First-principles data

At the r2SCAN level, an O atom (bonded to 3 In and 1 Ga; 3.94 Å from the defect) at an O vacancy (charge +2; the missing O was bonded to 3 In and 1 Ga; nearest metals In at 2.0 Å, In at 2.1 Å, Ga at 2.3 Å, In at 2.5 Å and Ga at 3.3 Å) in amorphous indium gallium oxide with an atomic In:Ga ratio of 1:1 (remark: such values missed their lab check; a learned potential made the glass) shows a nuclear quadrupole coupling constant C_Q of ¹⁷O of -2.59 MHz and a quadrupolar asymmetry parameter η<sub>Q</sub> of 0.20.

According to rev-vdW-DF2, an antiparallel CdI<sub>2</sub>-type CaBr<sub>2</sub> bilayer, AbC AcB → AbC BaC interlayer sliding (sites lettered from the bottom, anions in capitals) (remark: not checked against measurements; sensitive to the choice of valence shells) has an E<sub>b</sub> of 10.31 meV/Å^2, a sliding energy barrier of 14.38 meV per unit cell, an areal sliding energy barrier of 0.934 meV/Å^2 and a τ<sub>max</sub> for interlayer sliding of 196 MPa.